{"formula": "gallium arsenide", "sg": "F-43m", "case": "triaxial tension, σ_1 = σ_2 = σ_3", "xc": "r2SCAN meta-GGA", "d(Ga–As) of the most stretched bond at mean linear strain ε = 0% [Å]": 2.455, "d(Ga–As) of the most stretched bond at mean linear strain ε = 0.8% [Å]": 2.475, "d(Ga–As) of the most stretched bond at mean linear strain ε = 2% [Å]": 2.504, "d(Ga–As) of the most stretched bond at mean linear strain ε = 4% [Å]": 2.553, "d(Ga–As) of the most stretched bond at mean linear strain ε = 6% [Å]": 2.602, "d(Ga–As) of the most stretched bond at mean linear strain ε = 8% [Å]": 2.652}